{"formula": "rhombohedral intermetallic Ta₆Al₇", "sg": "R-3m, No. 166", "xc": "r2SCAN meta-GGA", "density [g/cm³]": 10.14, "energy above competing phases [meV/atom]": 27, "cohesive energy [eV/atom]": 5.91, "states at Fermi level [per eV per atom]": 0.65}
{"formula": "koechlinite (Bi₂MoO₆)", "case": "Co_{Bi}", "xc": "the study of a defect (r2SCAN, against HSE06's band edges)", "defect's formation energy in mid-gap, under the growth that favours it [eV]": 1.89}
{"formula": "Te2Se", "sg": "P3m1", "xc": "HSE06 hybrid DFT", "calculated band gap [eV]": 0.71}
{"formula": "tetragonal intermetallic LaPdGa₆", "sg": "P4/mmm, No. 123", "xc": "r2SCAN meta-GGA", "density [g/cm³]": 7.25, "energy above competing phases [meV/atom]": -18, "cohesive energy [eV/atom]": 3.71, "states at Fermi level [per eV per atom]": 0.30}